Computed values

formula & space group & system & method & remark & result & measured \\
\hline
orthorhombic Nb$_3$C$_4$ & No. 71 & - & DFT-r2SCAN & - & mean atomic volume 10.5 A^3/atom & - \\
Rb2AlGaS4 & C2 & - & DD-r2SCANH & doubtful: the cell may not be fully relaxed & calculated band-gap energy 5.36 eV & - \\
rhombohedral Zr$_3$TiS$_8$ & No. 166 & under 4 GPa & HSE06+D3 & - & relative volume change -10.27 % & - \\
cubic potassium hexachlorotellurate & - & with the lattice vectors of Rb$_2$TeCl$_6$ & DFT-PBEsol & without LO-TO splitting & highest-frequency Γ mode without LO–TO splitting 288 cm^-1 & unstrained K2TeCl6 (phase not stated): highest zone-centre phonon 301 cm⁻¹ (Raman-active A1g Te-Cl stretch, IR and Raman) \\
rhombohedral CaSnC$_2$O$_6$ & No. 148 & - & DFT (LDA) & - & lowest Γ-point phonon frequency excluding acoustic modes (imaginary reported as negative) -38.53 cm^-1 & - \\
Sc2MnFeIr2Al2 & P-4m2 & - & rVV10 & - & single-crystal elastic constant C13 106.2 GPa; single-crystal elastic constant C33 203.2 GPa; single-crystal elastic constant C44 94.17 GPa; maximum site-projected spin moment 3.043 Bohr magnetons; magnetocrystalline anisotropy energy (positive for an easy axis) 0.046 meV/atom; MAE density (easy axis if positive) 0.488 MJ/m³ & - \\
Co5Ni & Cmmm & - & DFT (LDA) & doubtful: it includes the strain energy of another functional's geometry & formation enthalpy 0.02 eV per atom & - \\
monoclinic Y$_4$CoNi$_3$Ga$_8$ & No. 8 & - & DFT-HSE06 & - & calculated band-gap energy 0.00 eV & - \\